Calculated properties

compound & space group & system & theory & remark & specific surface energy [J m⁻²] \\
\hline
CN$_{4}$Sc$_{5}$ & #87 & (0 0 1) facet & r2SCAN+rVV10 & - & 1.64 \\
4H-barium ruthenium trioxide & #194 & (10-10) facet & r²SCAN & - & 0.97 \\
perovskite-type YRh3B & Pm-3m & (310) surface & r²SCAN & - & 2.36 \\
CsTmSiS₄ (001) surface & P2₁2₁2₁ & - & r²SCAN & - & 0.17 \\
Al$_{27}$As$_{17}$Cu$_{9}$PSe$_{18}$ & #25 & (0 1 0) facet & r²SCAN & may be polar & 0.73 \\
ZrTi$_{4}$N$_{6}$ (zirconium titanium nitride) & #63 & (0 0 1) facet & r²SCAN & - & 1.85 \\
CsDyZnO3 & Cmcm & (010) surface & r²SCAN & - & 0.33 \\
Zr$_{2}$N (zirconium nitride) & #136 & (2 2 1) facet & r2SCAN+rVV10 & - & 2.48 \\
Y-Re-Al compound Y$_{2}$ReAl$_{3}$ & #166 & (12-32) facet & r2SCAN+rVV10 & - & 1.80 \\
Mo-Ru compound MoRu$_{2}$ & #63 & (0 1 0) facet & r²SCAN & - & 2.61 \\
AgCCsO$_{3}$ & #73 & (0 1 3) facet & r²SCAN & - & 0.20 \\
Mg$_{3}$HgS$_{4}$ (magnesium mercury sulfide) & #121 & (1 0 2) facet & r2SCAN+rVV10 & - & 0.67 \\